Calculated properties

Sr2V2O7 (C2/m) was studied in BLYP (remark: doubtful: it includes the strain energy of another functional's geometry), where its formation energy equals -3.0 eV/atom. Within mBEEF, SrZnGeS4 (I-4) is found to have a formation energy of -1.1 eV/atom.